- BaLa2Co3O9 [P-1]: r2SCAN+U formation energy -2.31 eV/atom
- ScRhIn$_2$ [I4/mmm, no. 139]: r2SCAN formation energy -0.63 eV/atom
- PdRuF$_6$ [P$\bar{3}$1c, no. 163]: r2SCAN formation energy -1.78 eV/atom
- Ba$_4$SrMg [P4/mmm, no. 123]: r2SCAN formation energy -0.02 eV/atom
- C3H6LiO7P [P-1]: r2SCAN+rVV10 formation energy -1.23 eV/atom
- Sc3PdCu2In3 [P-62m]: r2SCAN formation energy -0.55 eV/atom
- Sc$_4$MgIn$_3$ [Pmma, no. 51]: r2SCAN formation energy -0.45 eV/atom
- Pr12Pt7In [I4/mcm]: r2SCAN formation energy -0.95 eV/atom
- CsK$_2$ZrBr$_8$ [P2/m, no. 10]: r2SCAN+rVV10 formation energy -1.63 eV/atom
- Sr2MgAg3Bi4 [P-4m2]: r2SCAN+rVV10 formation energy -0.44 eV/atom
- BaSr2Ca [Pmmm]: r2SCAN formation energy 0.02 eV/atom
- AuIn5Se8 [C2]: r2SCAN+rVV10 formation energy -0.58 eV/atom